Simulation summary

Q: What does DD-PBE0 on HSE06 geometries give for the N–Ti complex (NC–TiSi) in 4H-SiC in P63mc, no. 186 (4H polytype, charge 0, spin 1/2, on the hexagonal site of C and the quasi-cubic site of Si, about Cs symmetry, nucleus: Si with 4 C at 1.83 to 1.90 Å, 3.11 Å from the atom with the most spin, mean of 2 alike) (remark: rough, as it's sensitive to the k-mesh; the isotropic part lacks core polarization)?
A: The isotropic hyperfine constant a(²⁹Si) is -30.3 MHz and the anisotropic ²⁹Si hyperfine constant b (A∥ = a + 2b) is -1.43 MHz.

Q: What does hybrid DFT (HSE06) give for the In–Co complex (In_Si–Co_i) in Si (charge 0, spin 1, about C3v symmetry, nucleus: Si with 4 Si at 2.35 to 2.36 Å, 4.51 Å from the atom with the most spin, mean of 3 alike) (remark: the isotropic part lacks core polarization)?
A: The isotropic hyperfine constant a(²⁹Si) is -3.45 MHz and the anisotropic ²⁹Si hyperfine constant b (A∥ = a + 2b) is -0.41 MHz.